Calculated properties

bromine adatom on a free-standing trigonal-prismatic (2H) WSe2 monolayer was studied in HSE06 (remark: such sites, shapes and spins missed their lab check), where its height of the Br atom above the sheet's outer atomic plane (charge 0) equals 2.71 Å, its Bader charge of the Br atom (charge 0) equals -0.30 e, its net spin moment (charge -1) equals 0.0 μB, its distance from the Br atom to its nearest neighbour, Se (charge -1) equals 3.30 Å, its height of the Br atom above the sheet's outer atomic plane (charge -1) equals 2.72 Å and its Bader charge of the Br atom (charge -1) equals -0.73 e.

a pair of neutral Y and Ir atoms in vacuum (lowest electronic state found, head-on collision, by centre-of-mass energy) was studied in scalar-relativistic LDA (remark: not checked against measurements), where its distance of closest approach (at 300 eV) equals 0.943 Å, its distance of closest approach (at 1000 eV) equals 0.710 Å and its distance of closest approach (at 3000 eV) equals 0.521 Å.

Within transition-state theory on rev-vdW-DF2//r2SCAN+rVV10, the etch step *RuO + *Cl → RuOCl(g) (the Ru is an adatom, and takes Cl from the terrace) on Ru(0001) with 4.0 Cl/nm² on the terrace (1.01 nm² cell) (remark: not checked against measurements; a higher saddle may lie on the way; the products lie above the transition state) is found to have a log10 of the rate constant of crossing the barrier in s⁻¹ (25 °C) of 5.7, a log10 of the rate constant of crossing the barrier in s⁻¹ (250 °C) of 8.7 and a log10 of the rate constant of crossing the barrier in s⁻¹ (600 °C) of 10.3.

TiC (titanium monocarbide) (Fm-3m) was studied in optB86b-vdW on r2SCAN geometries, where its formation energy (against diamond) equals -1.0 eV/atom.

Within r2SCAN, Si-site Sb at the (011) twin boundary in NiSi (MnP structure type) (substituting for Si 0.9 Å from the boundary plane, one solute atom per 0.66 nm²) (remark: not checked against measurements) is found to have a segregation energy from a substitutional site in bulk NiSi (negative if bound) of -0.24 eV.

N_{Al} in wurtzite aluminium nitride (P63mc) (charge -2, spin 1, about Cs symmetry, nucleus: Al with 4 N at 1.88 to 1.90 Å, 5.41 Å from the atom with the most spin, mean of 2 alike) was studied in DD-PBE0 on HSE06 geometries (remark: the sign means little, as η is near 1), where its quadrupole coupling eQVzz/h of ²⁷Al equals -2.55 MHz.

Within HSE06-D3(BJ)//r2SCAN+rVV10, the etch step (*O)3SiF + PF3(g) → (*O)2SiF2 + *OPF2 (PF3 breaking the Si-O back bond) on hydroxylated α-cristobalite SiO2(101) (4.9 OH/nm², single silanols) (1.63 nm² cell) is found to have a computed gap of the thin slab with its surface states (before the step) of 7.75 eV, a highest occupied level of the slab (before the step, relative to vacuum) of -9.15 eV, a lowest unoccupied level of the slab (before the step, relative to vacuum) of -1.40 eV, a computed gap of the thin slab with its surface states (at the transition state) of 6.07 eV and a computed gap of the thin slab with its surface states (with the products adsorbed) of 6.74 eV.

Within HSE06 on r2SCAN geometries, a Zn atom (bonded to 4 O; 3.82 Å from the defect) at an O vacancy holding two H (charge 0; as two H on metals; the missing O was bonded to 2 In and 1 Ga; nearest metals In at 1.8 Å, Ga at 1.8 Å, In at 2.3 Å, Ga at 3.1 Å and Ga at 3.2 Å) in a-InGaZnO (In:Ga:Zn = 1:3:2) (remark: such values missed their lab check; a learned potential made the glass) is found to have a quadrupole coupling C_Q of ⁶⁷Zn of 22.3 MHz.

the aqueous conversion of [TiOF(OH)3]²⁻ (trigonal bipyramidal, singlet) to [TiOF(OH)3(H2O)]²⁻ (octahedral, singlet) (balanced by liquid water) was studied in ωB97M-V/SMD//B3LYP-D4 with 12 explicit outer waters and a learned potential's vibrations (remark: not checked against measurements; unsure by about 10 kJ/mol), where its standard Gibbs energy change at 25 °C equals 19.0 kJ/mol.

The reaction Si-H* + AsH3 → Si-AsH2* + H2 on H/Si(110) (1 H on each first-layer Si) (1.25 nm² cell) was studied in ωB97M-V//r2SCAN+rVV10 (remark: not checked against measurements), where its reaction energy (from the separated reactants to the adsorbed products) equals -0.38 eV, its reaction energy (from the separated reactants to the separated products) equals -0.32 eV and its desorption energy of the gaseous product equals 0.05 eV.

The reaction aniline → NHPh* + H* (by N-H scission, opening one of the surface's Si-Ge bonds) on Si0.5Ge0.5(100)(2×1) at 1 ML H coverage (one H on each dimer atom) (1.22 nm² cell, gas at 10 Pa) was studied in transition-state theory on ωB97M-V//r2SCAN+rVV10 (remark: r2SCAN+rVV10 missed its lab check on sticking probabilities; one random arrangement of the alloy), where its Arrhenius activation energy of the reaction from the adsorbed state (250 °C) equals 0.92 eV, its log10 of the rate constant of the reaction from the adsorbed state in s⁻¹ (250 °C) equals 2.3, its log10 of the reverse rate constant in s⁻¹ (250 °C) equals 1.3 and its log10 of the forward rate per site in s⁻¹, ignoring the reverse reaction (250 °C) equals -5.8.

O on As's site in free-standing monolayer arsenene (buckled honeycomb) was studied in rev-vdW-DF2 (remark: such values missed their lab check), where its transition level above valence band (+1/0) equals -0.10 eV, its transition level below conduction band (+1/0) equals 1.66 eV, its transition level relative to the vacuum level (+1/0) equals -5.59 eV, its transition level above valence band (0/-1) equals 1.25 eV, its transition level below conduction band (0/-1) equals 0.31 eV and its transition level relative to the vacuum level (0/-1) equals -4.24 eV.

Ga diffusing by the vacancy mechanism in CuAl2 (copper dialuminide) (I4/mcm) (on Al's site, paired with a vacancy of Al) was studied in r2SCAN (remark: not checked against measurements; an upper bound; activation energies built on it missed their lab check), where its migration barrier (within the (110) plane) equals 0.65 eV, its upper bound on the migration barrier (in all three dimensions) equals 1.00 eV and its top of the highest hop in which the guest moves (above the lowest guest-vacancy pair) equals 0.40 eV.

Within r2SCAN+rVV10, the reaction [C6H5N]H* + MoCl5 → [C6H5N]MoCl4* + HCl at a full inhibitor layer of aniline (bound by aniline → C6H6N* + ½ H2; 2.6 per nm²) on bare Mo(110) surface (1.54 nm² cell) (remark: not checked against measurements) is found to have a transition-state energy (relative to the separated reactants) of -0.56 eV, a reaction energy (from the separated reactants to the adsorbed products) of -1.33 eV and a reaction energy (from the separated reactants to the separated products) of -0.73 eV.

Er-doped antipolar orthorhombic Pbca Hf0.5Zr0.5O2 with 12.5% Er on the cation sites and 3.12% charge-compensating O vacancies on the O sites (stress-free, one quasi-random Hf14Zr14Er4O62 cell) was studied in r2SCAN+rVV10, where its volume per cation site equals 34.03 Å³.

The reaction N-H* + Si(nPr)Cl3 → N-Si(nPr)Cl2* + HCl (first ligand exchange) on β-Si3N4(0001) with 6.0 NH2 and 6.0 NH per nm² (1.50 nm² cell) was studied in RPBE//r2SCAN+rVV10 (remark: r2SCAN+rVV10 missed its lab check on barriers; other bonds change too), where its reverse barrier (from the adsorbed products) equals 0.73 eV and its overall barrier (largest rise from any state to a later one, desorption included) equals 1.52 eV.